DFT results

gas-phase reaction Sn(NMe2)2 → SnH(NMe2) + MeN=CH2 by r²SCAN-D4//PBE0-D3(BJ) (remark: not checked against measurements) -> enthalpy change of the reaction at 298 K 132.6 kJ/mol
the gas-phase ligand exchange SiCl4 + BH3 → SiHCl3 + BH2Cl by ωB97M-V//ωB97X-D3(BJ) (remark: not checked against measurements) -> ΔH of reaction at 298 K -10.7 kJ/mol, Δ_rG(100 °C, 1 bar) -21.6 kJ/mol, Δ_rG(200 °C, 1 bar) -24.3 kJ/mol, Δ_rG(300 °C, 1 bar) -27.0 kJ/mol, Δ_rG(400 °C, 1 bar) -29.6 kJ/mol
the gas-phase reaction SeH(hmds) → Se + SiMe3(NHSiMe3), hmds: bis(trimethylsilyl)amido by ωB97M-V//PBE0-D3(BJ) (remark: not checked against measurements) -> enthalpy change of the reaction at 298 K 102.9 kJ/mol, G(products) − G(reactants) at 298 K and 1 bar 63 kJ/mol, G(products) − G(reactants) at 500 K and 1 bar 35 kJ/mol, G(products) − G(reactants) at 700 K and 1 bar 8 kJ/mol
gas-phase reaction MoCl5 + SiH(OSiH3)3 → Mo(Si(OSiH3)3)Cl4 + HCl, second reactant: a molecular model of a hydride; surface modeled: silica by r²SCAN-D4//ωB97X-D3(BJ) (remark: not checked against measurements; the new group bends back onto the metal, which a surface may not allow) -> ΔH of reaction at 298 K 44.8 kJ/mol
bimolecular gas-phase exchange NbI5 + SiH2Cl2 → NbClI4 + SiH2ClI by r²SCAN-D4//ωB97X-D3(BJ) (remark: not checked against measurements) -> ΔH of reaction at 298 K 4.0 kJ/mol
the gas-phase reaction InMe2(nBu) → InHMe2 + C4H8, C4H8: 1-butene by ωB97M-V//PBE0-D3(BJ) (remark: not checked against measurements) -> enthalpy change of the reaction at 298 K 92.2 kJ/mol, G(products) − G(reactants) at 298 K and 1 bar 46 kJ/mol, G(products) − G(reactants) at 500 K and 1 bar 12 kJ/mol, G(products) − G(reactants) at 700 K and 1 bar -23 kJ/mol
gas-phase protolysis Rh(cod)Cp + HCl → Rh(cod)Cl + CpH, cod: 1,5-cyclooctadiene by PBE0-D3(BJ)//ωB97X-D3(BJ) (remark: the same calculation in ωB97M-V missed its lab check on transition metals' reaction enthalpies) -> ΔH of reaction at 298 K 74.4 kJ/mol
gas-phase reaction SiMe3(iPr) → SiHMe3 + propene by PBE0-D3(BJ) (remark: not checked against measurements) -> enthalpy change of the reaction at 298 K 124.3 kJ/mol, reaction entropy ΔS_r (298 K, 1 bar) 165 J/(mol K)
gas-phase reaction Al(Me-amd)(C2H5)2 → AlH(Me-amd)(C2H5) + C2H4, Me-amd: N,N'-dimethylacetamidinate by CCSD(T)//PBE0-D3(BJ) (remark: the same calculation in ωB97M-V missed its lab check) -> molar reaction enthalpy at 298 K 115.6 kJ/mol
gas-phase reaction tmeda → CH3N(CH3)CHCH2 + HN(CH3)2, tmeda: tetramethylethylenediamine by CCSD(T)//PBE0-D3(BJ) (remark: not checked against measurements) -> molar reaction enthalpy at 298 K 53.1 kJ/mol
gas-phase reaction CH3C(CH2)NCH2 → CH3CCH + CH2NH by rev-vdW-DF2//PBE0-D3(BJ) (remark: not checked against measurements) -> molar reaction enthalpy at 298 K 156.5 kJ/mol
gas-phase reaction IrF3 → IrF2 + F by r²SCAN+rVV10//PBE0-D3(BJ) (remark: not checked against measurements) -> molar reaction enthalpy at 298 K 328.4 kJ/mol
gas-phase oxidative addition Ir(EtCp) + SiH2Cl2 → IrH(SiHCl2)(EtCp) by PW6B95-D3(BJ)//ωB97X-D3(BJ) (remark: the same calculation in ωB97M-V missed its lab check on transition metals' reaction enthalpies; strong spin-orbit coupling is left out) -> ΔH of reaction at 298 K -359.2 kJ/mol
gas-phase reaction Al(acac)(CH3)2 → Al(CH3)2 + acac, acac: acetylacetonate by ωB97M(2)//PBE0-D3(BJ) (remark: not checked against measurements) -> molar reaction enthalpy at 298 K 577.9 kJ/mol
the gas-phase reaction Al(C2H5)3 → Al(C2H5)2(CH2) + CH3 by r²SCAN-D4//PBE0-D3(BJ) (remark: not checked against measurements) -> molar reaction enthalpy at 298 K 309.0 kJ/mol
gas-phase reaction Sn(OtBu)4 + H2O → Sn(OH)(OtBu)3 + tBuOH by r²SCAN-D4//PBE0-D3(BJ) (remark: not checked against measurements) -> enthalpy change of the reaction at 298 K 8.6 kJ/mol
gas-phase protolysis Rh(CH2CHCHCH2)Cp + HCOOH → Rh(CH2CHCHCH2)(HCOO) + CpH by ωB97M-V//ωB97X-D3(BJ) (remark: this method missed its lab check on transition metals' reaction enthalpies) -> ΔH of reaction at 298 K 96.3 kJ/mol, Δ_rG(100 °C, 1 bar) 92.6 kJ/mol, Δ_rG(200 °C, 1 bar) 91.7 kJ/mol, Δ_rG(300 °C, 1 bar) 90.9 kJ/mol, Δ_rG(400 °C, 1 bar) 90.0 kJ/mol
the gas-phase reaction SiHMe3 → SiMe2 + CH4 by CCSD(T)//PBE0-D3(BJ) -> enthalpy change of the reaction at 298 K 218.8 kJ/mol
gas-phase reaction Ir(EtCp)(chd) → Ir(cyclo[C(CH2)CHCHCHCH])(chd) + CH3, chd: 1,3-cyclohexadiene by ωB97M(2)//PBE0-D3(BJ) (remark: not checked against measurements) -> molar reaction enthalpy at 298 K 346.5 kJ/mol
gas-phase reaction SeH(NEt2) → SeH2 + EtN=CHMe by CCSD(T)//PBE0-D3(BJ) (remark: not checked against measurements) -> enthalpy change of the reaction at 298 K -0.9 kJ/mol
gas-phase reaction Cu(hfac)(vtms) + H2O → Cu(OH)(vtms) + Hhfac, hfac: hexafluoroacetylacetonato, vtms: vinyltrimethylsilane by CCSD(T)//PBE0-D3(BJ) (remark: not checked against measurements) -> enthalpy change of the reaction at 298 K 136.1 kJ/mol
the gas-phase reaction GeCl3(NHEt) → GeHCl3 + HN=CHMe by r²SCAN-D4//PBE0-D3(BJ) (remark: not checked against measurements) -> enthalpy change of the reaction at 298 K 113.1 kJ/mol
gas-phase reaction Bi(NEtMe)3 → Bi(NHMe)(NEtMe)2 + C2H4 by ωB97M(2)//PBE0-D3(BJ) (remark: not checked against measurements) -> enthalpy change of the reaction at 298 K 85.5 kJ/mol
the gas-phase ligand exchange Zn(C2H5)2 + Al(CH3)3 → Zn(C2H5)(CH3) + Al(C2H5)(CH3)2 by PW6B95-D3(BJ)//ωB97X-D3(BJ) (remark: not checked against measurements) -> ΔH of reaction at 298 K -2.8 kJ/mol